Computed values

At the r2SCAN level, V2RuPt (space group Cmmm) shows an E_f of -0.5 eV atom⁻¹.

According to HSE06, AgCu3Pd (space group C2/c) (remark: doubtful: it includes the strain energy of another functional's geometry) has an E_f of -0.1 eV atom⁻¹.

According to HSE06, CNSi2V4 (space group P-3m1) has an E_f of -0.7 eV atom⁻¹.

According to r2SCAN, La3PbRu (space group Pm-3m) has an E_f of -0.6 eV atom⁻¹.

According to r2SCAN, niobium gallium carbide (Nb2GaC) (space group R-3m) has an E_f of -0.5 eV atom⁻¹.

At the PET-OMat-S (machine-learned potential) level, HgSe5Sn4 (space group R-3m) shows an E_f of -0.4 eV atom⁻¹.

According to PET-OMat-S (machine-learned potential), FeMnMoZn (space group F-43m) has an E_f of 0.1 eV atom⁻¹.

At the rev-vdW-DF2 level, CuNb2Se6 (space group C2/m) shows an E_f of -0.6 eV atom⁻¹.

At the MACE-MPA-0 (machine-learned potential) level, Ba2BiO6Ru (space group Fm-3m) (remark: not the ground state) shows an E_f of -1.9 eV atom⁻¹.

At the r2SCAN+D3(BJ) level, NbTe2 (space group Pa-3) shows an E_f of -0.1 eV atom⁻¹.

At the HSE06 level, CuO2Sr (space group Cmcm) (remark: doubtful: it includes the strain energy of another functional's geometry) shows an E_f of -1.6 eV atom⁻¹.

According to PBEsol, Ba2V2O5 (space group P4/mmm) has an E_f of -2.6 eV atom⁻¹.

At the r2SCAN+D3(BJ) level, HfS2Se4Ta2 (space group P3m1) shows an E_f of -1.2 eV atom⁻¹.

At the LDA level, FePdMn2N (space group P4/mmm) (remark: doubtful) shows an E_f of -0.3 eV atom⁻¹.

At the PBEsol+D3(BJ) level, MgO4SnZn2 (space group P2/m) (remark: doubtful: it includes the strain energy of another functional's geometry) shows an E_f of -1.5 eV atom⁻¹.

According to MS0, ClCuLaO7Sb2 (space group P4/mmm) (remark: doubtful: it includes the strain energy of another functional's geometry) has an E_f of -1.7 eV atom⁻¹.

At the r2SCAN level, Au4Fr3Rb (space group Pmmm) shows an E_f of -0.3 eV atom⁻¹.

According to LDA, C10H2F4O2S (space group P-1) (remark: doubtful: it includes the strain energy of another functional's geometry) has an E_f of -0.5 eV atom⁻¹.

At the MACE-MPA-0 (machine-learned potential) level, Ag2Li7 (space group P-31m) shows an E_f of -0.1 eV atom⁻¹.

At the vdW-DF-cx level, Fe2NiSn3 (space group Cmmm) shows an E_f of 0.0 eV atom⁻¹.

According to rev-vdW-DF2, Cl6InLu (space group C2/m) has an E_f of -1.8 eV atom⁻¹.

At the PBEsol level, Ba2CoCuN (space group P4/mmm) shows an E_f of -0.3 eV atom⁻¹.

According to r2SCAN, Ag2Ga2La3NiSn (space group Imm2) has an E_f of -0.5 eV atom⁻¹.

According to SevenNet-l3i5 (machine-learned potential), Zr3MoSe6 (space group R-3) has an E_f of -1.1 eV atom⁻¹.

According to PBEsol, C2WZr2 (space group P4/mbm) has an E_f of -0.4 eV atom⁻¹.

According to PBEsol, Co2Ge3Ti3W (space group Amm2) has an E_f of -0.6 eV atom⁻¹.

According to RPA@r2SCAN, Mg6TiO8 (space group Fm-3m) has an E_f of -3.1 eV atom⁻¹.

According to TM, Na2AlGaSSe3 (space group P1) (remark: doubtful: it includes the strain energy of another functional's geometry) has an E_f of -1.0 eV atom⁻¹.

According to r2SCAN, C4Ta3Zr (space group Pm-3m) has an E_f of -0.8 eV atom⁻¹.

According to optPBE-vdW, Pb2Zn3STe4 (space group R3m) (remark: doubtful: it includes the strain energy of another functional's geometry) has an E_f of -0.4 eV atom⁻¹.

At the AM05 level, Se4Ta5 (space group I4/m) (remark: doubtful: it includes the strain energy of another functional's geometry) shows an E_f of -0.5 eV atom⁻¹.

According to PET-OMat-S (machine-learned potential), Y2RuZnC (space group P4/mmm) has an E_f of -0.4 eV atom⁻¹.